MoCl<sub>5</sub>(pyridine) → MoCl<sub>4</sub>(pyridine) + Cl• (gas phase), py: pyridine by r²SCAN-D4//ωB97X-D3(BJ) (remark: not checked against measurements) => energy required to break the bond at T = 0 K 2.11 eV
gas-phase dissociation SiF3(NEt2) → SiF2(NEt2) + F by CCSD(T)//ωB97X-D3(BJ) (remark: not checked against measurements) => energy required to break the bond at T = 0 K 7.06 eV
gas-phase dissociation Nb(iPr)F<sub>4</sub> → NbF<sub>4</sub> + iPr by ωB97M-V//ωB97X-D3(BJ) (remark: not checked against measurements) => energy required to break the bond at T = 0 K 2.06 eV
the gas-phase dissociation Cr(CO)4(NCMe) → Cr(CO)4 + MeCN, NCMe: acetonitrile by PBE0-D3(BJ)//ωB97X-D3(BJ) (remark: not checked against measurements) => energy required to break the bond at T = 0 K 1.44 eV
gas-phase dissociation TiCp(OMe) → TiCp + OCH3 by CCSD(T)//ωB97X-D3(BJ) (remark: not checked against measurements; a ground state's spin is unsure) => energy required to break the bond at T = 0 K 5.19 eV
gas-phase dissociation AuMe(PMe3) → AuMe + PMe3 by CCSD(T)//ωB97X-D3(BJ) (remark: not checked against measurements) => energy required to break the bond at T = 0 K 1.97 eV
gas-phase dissociation CoCp(PF3) → CoCp + PF3 by PBE0-D3(BJ)//ωB97X-D3(BJ) (remark: not checked against measurements) => energy required to break the bond at T = 0 K 1.90 eV
dissociation of gaseous Mn(NH2)(CO)3 into Mn(CO)3 and NH2 by PBE0-D3(BJ)//ωB97X-D3(BJ) (remark: not checked against measurements; the double hybrid and the other functionals disagree) => energy required to break the bond at T = 0 K 3.04 eV
the gas-phase dissociation Co(CO)(NO)(py) → Co(NO)(py) + CO, py: pyridine by B2GP-PLYP-D3(BJ)//ωB97X-D3(BJ) (remark: not checked against measurements; the double hybrid and the other functionals disagree) => energy required to break the bond at T = 0 K -3.50 eV
gas-phase dissociation VCl3(OSiMe3) → VCl3 + OSiMe3 by B2GP-PLYP-D3(BJ)//ωB97X-D3(BJ) (remark: not checked against measurements) => energy required to break the bond at T = 0 K 4.43 eV
gas-phase dissociation AsPhCl2 → AsCl2 + Ph by CCSD(T)//ωB97X-D3(BJ) (remark: not checked against measurements) => energy required to break the bond at T = 0 K 3.15 eV
gas-phase dissociation La(OH)(OiPr)2 → La(OiPr)2 + OH by PBE0-D3(BJ)//ωB97X-D3(BJ) (remark: not checked against measurements) => energy required to break the bond at T = 0 K 4.92 eV
the gas-phase dissociation MnCp(CO)2(PF3) → Mn(CO)2(PF3) + Cp by PBE0-D3(BJ)//ωB97X-D3(BJ) (remark: not checked against measurements; the double hybrid and the other functionals disagree) => energy required to break the bond at T = 0 K 4.50 eV
gas-phase dissociation P(SiMe3)Cl2 → PCl2 + SiMe3 by ωB97M-V//ωB97X-D3(BJ) (remark: not checked against measurements) => energy required to break the bond at T = 0 K 2.98 eV
the gas-phase dissociation NbF5(OMe2) → NbF4(OMe2) + F by ωB97M-V//ωB97X-D3(BJ) (remark: not checked against measurements) => energy required to break the bond at T = 0 K 5.34 eV
gas-phase dissociation La(NEtMe)2(OH) → La(NEtMe)2 + OH by PBE0-D3(BJ)//ωB97X-D3(BJ) (remark: not checked against measurements) => energy required to break the bond at T = 0 K 5.06 eV
the gas-phase dissociation SeH(NHtBu) → Se(NHtBu) + H by r²SCAN-D4//ωB97X-D3(BJ) (remark: not checked against measurements) => energy required to break the bond at T = 0 K 2.63 eV
gas-phase Pd(NH<sub>2</sub>)(acac) → Pd(NH<sub>2</sub>) + acac, acac: acetylacetonato by PBE0-D3(BJ)//ωB97X-D3(BJ) (remark: not checked against measurements) => energy required to break the bond at T = 0 K 2.88 eV
gas-phase dissociation Hf(OMe)4(PMe3) → Hf(OMe)3(PMe3) + OCH3 by PBE0-D3(BJ)//ωB97X-D3(BJ) (remark: not checked against measurements) => energy required to break the bond at T = 0 K 4.77 eV
the gas-phase dissociation OsO3F2 → OsO3F + F by CCSD(T)//ωB97X-D3(BJ) (remark: not checked against measurements; some of this molecule's thresholds have a large triples correction) => energy required to break the bond at T = 0 K 3.21 eV
gas-phase dissociation PtCl2(PMe3) → PtCl2 + PMe3 by PBE0-D3(BJ)//ωB97X-D3(BJ) (remark: not checked against measurements) => energy required to break the bond at T = 0 K 3.08 eV
gas-phase MoFCl<sub>5</sub> fragmenting into MoFCl<sub>4</sub> and atomic chlorine by CCSD(T)//ωB97X-D3(BJ) (remark: not checked against measurements; some of this molecule's thresholds have a large triples correction) => energy required to break the bond at T = 0 K 1.33 eV
gas-phase dissociation Pd(OH)(hfac) → Pd(OH) + hfac, hfac: hexafluoroacetylacetonato by PBE0-D3(BJ)//ωB97X-D3(BJ) (remark: not checked against measurements) => energy required to break the bond at T = 0 K 3.02 eV
gas-phase dissociation InCpCl2 → InCpCl + Cl by CCSD(T)//ωB97X-D3(BJ) (remark: not checked against measurements) => energy required to break the bond at T = 0 K 3.65 eV